We ran a learned potential on YRh4Ga3 intermetallic (R-3m) and found that its relative energy of the lowest competing CSP structure (this crystal = 0, both MLIP-relaxed) is -9 meV atom⁻¹.